Simulation summary

Compound, Case, Theory, Remark, Result
"hydroxylated α-Al2O3(0001), with 15.3 bridging OH per nm²", "Al atom (bonded to C and 2 Cl, and to O of the surface) of intact adsorbed AlMeCl2, coverage 0.73 per nm²", r2SCAN ΔSCF on r2SCAN+rVV10 geometries, "its lab check passed, but had no case like this; its calibration, in a metal, may not carry over", Al 2p3/2 core-electron binding energy (CEBE) from the adsorbate-free substrate's vacuum level on a scale anchored to one measured line 78.69 eV
bare AlN(10-10), surface Al atom (bonded to 4 N; 0.8 Å below the surface's top heavy atom; one of 6 alike), PBEsol ΔSCF on r2SCAN+rVV10 geometries, "its lab check passed, but had no case like this; its calibration, in a metal, may not carry over", aluminum 2p3/2 ionisation energy referred to the vacuum level and calibrated against one measured line 77.12 eV
clean NiAl(110) surface, "surface Al atom (bonded to 6 Ni and 3 Al, and to Cl of the adsorbate; 0.1 Å above the adsorbate-free surface's top heavy atom; one of 4 alike) beside intact adsorbed HfCl4, coverage 1.08 per nm²", PBEsol ΔSCF on r2SCAN+rVV10 geometries, "its lab check passed, but had no case like this; its calibration, in a metal, may not carry over", "binding energy of the Al 2p3/2 photoemission line (zero at the Fermi level, calibrated using one measured line) 72.80 eV"
pristine iridium (111) substrate, "Al atom (bonded to 2 C and Cl, and to 3 Ir of the surface) of intact adsorbed AlMe2Cl, coverage 0.98 per nm²", r2SCAN ΔSCF on r2SCAN+rVV10 geometries, "its lab check passed, but had no case like this; partly dissociated, with a bond stretched by over 18%; its calibration, in a metal, may not carry over", "binding energy of the Al 2p3/2 photoemission line (zero at the Fermi level, calibrated using one measured line) 72.93 eV"
clean RuAl(110) surface, "surface Al atom (bonded to 6 Ru and 4 Al, and to Ga of the adsorbate; 0.1 Å below the adsorbate-free surface's top heavy atom) beside intact adsorbed GaMe3, coverage 1.00 per nm²", r2SCAN ΔSCF on r2SCAN+rVV10 geometries, "its lab check passed, but had no case like this; its calibration, in a metal, may not carry over; at best metastable, as a reacted form is lower", "binding energy of the Al 2p3/2 photoemission line (zero at the Fermi level, calibrated using one measured line) 71.77 eV"
pristine aluminum (111) substrate, "surface Al atom (bonded to H and 6 Al; 0.4 Å above the adsorbate-free surface's top heavy atom) beside reacted HBr (split into Br (on Al) and H (on Al)), coverage 0.91 per nm²", RPBE ΔSCF on r2SCAN+rVV10 geometries, "its lab check passed, but had no case like this; other products may be lower", "binding energy of the Al 2p3/2 photoemission line (zero at the Fermi level, calibrated using one measured line) 72.46 eV; ΔBE(Al 2p3/2) vs. the substrate peak -0.18 eV"
α-cristobalite SiO2(101) slab with single (Q3) silanols at a coverage of 4.9 nm⁻², "Al atom (bonded to 3 Cl, and to O of the surface) of intact adsorbed Al2Cl6, coverage 0.61 per nm²", PBEsol ΔSCF on r2SCAN+rVV10 geometries, "its lab check passed, but had no case like this; partly dissociated, with a bond stretched by over 18%; its calibration, in a metal, may not carry over; at best metastable, as a reacted form is lower", Al 2p3/2 core-electron binding energy (CEBE) from the adsorbate-free substrate's vacuum level on a scale anchored to one measured line 81.34 eV
"Mo(110)-(2×1)-O (θ = 1/2, 3-fold hollow sites)", "Al atom (in CH3AlCl; bonded to C and Cl, and to 2 O of the surface) of reacted AlMe2Cl (split into CH3AlCl (on Mo and O) and CH3 (on Mo)), coverage 0.89 per nm²", r2SCAN ΔSCF on r2SCAN+rVV10 geometries, "its lab check passed, but had no case like this; its calibration, in a metal, may not carry over; other products may be lower", "binding energy of the Al 2p3/2 photoemission line (zero at the Fermi level, calibrated using one measured line) 74.30 eV"